First-principles data

a-SiO2 (4.1 OH/nm²), reaction O-H* + Ru(acac)3 → O-Ru(acac)2* + Hacac (Ru(acac)3 = tris(acetylacetonato)ruthenium) at a full inhibitor layer of acetic acid (bound by AcOH + OH* → C2H3O2* + H2O; 3.4 per nm²), less one molecule per cell,, surface cell area 1.45 nm², p = 10 Pa by transition-state theory on r2SCAN+rVV10 (remark: not checked against measurements; crowded by its periodic images; from a constrained structure, not a true saddle; one patch of a glass that a learned potential made; the slab has a lower form; the top may be a constrained point on the way into the layer; with estimated vibrations) -> log10 of the rate constant of the reaction from the adsorbed state in s⁻¹ (250 °C) -5.4
amorphous WO3 with 4.1 OH per nm² (a model of tungsten's native oxide), reaction O-[C6H11]* + HfCl4 → O-HfCl3* + [C6H11]Cl at a full inhibitor layer of 3-hexyne (bound by hexyne + H* → C6H11*; 2.7 per nm²), 1.46 nm² cell, gas at 10 Pa by transition-state theory on optB88-vdW//r2SCAN+rVV10 (remark: not checked against measurements; from a constrained structure, not a true saddle; one patch of a glass that a learned potential made; with estimated vibrations) -> log10 of the rate constant of the reaction from the adsorbed state in s⁻¹ (250 °C) -4.4
disordered RuO2/Ru(0001) with 3.8 OH nm⁻², a stand-in for ruthenium's native oxide, reaction O-H* + Ru(EtCp)2 → O-Ru(EtCp)* + EtCpH (Ru(EtCp)2 = bis(ethylcyclopentadienyl)ruthenium) at a full inhibitor layer of aniline (bound by aniline + OH* → C6H6N* + H2O; 3.8 per nm²), less one molecule per cell,, surface cell area 1.57 nm², p = 10 Pa by transition-state theory on rev-vdW-DF2//r2SCAN+rVV10 (remark: not checked against measurements; its electronic state is in doubt; one patch of a glass that a learned potential made; with estimated vibrations) -> log10 of the rate constant of the reaction from the adsorbed state in s⁻¹ (250 °C) -8.7
amorphous HfO2 surface with 6.7 F atoms per nm², reaction Ru(tmm)(CO)3 → Ru(tmm)(CO)2* + CO (Ru(tmm)(CO)3 = tricarbonyl(trimethylenemethane)ruthenium) at a full inhibitor layer of butanethiol (bound by BuSH + F* → C4H9S* + HF; 4.2 per nm²), surface cell area 1.19 nm², p = 10 Pa by transition-state theory on ωB97M-V//r2SCAN+rVV10 (remark: not checked against measurements; a higher saddle may lie on the way; a surface atom is drawn up, over an unknown barrier; an unconfirmed saddle; one patch of a glass that a learned potential made; the slab has a lower form; with estimated vibrations) -> log10 of the rate constant of the reaction from the adsorbed state in s⁻¹ (250 °C) -16.8